Calculated properties

## Cu2CdSiS4 (space group I-42m), (105) surface, ending in S over Cu, Si, S and S, from the bulk band edges
r2SCAN results
ionisation energy: 5.3 eV